Simulation summary

* NiCd₄In₇Sn₄As₁₆ [I-4, No. 82], (112) facet: r2SCAN+rVV10 E_surf 0.78 J/m^2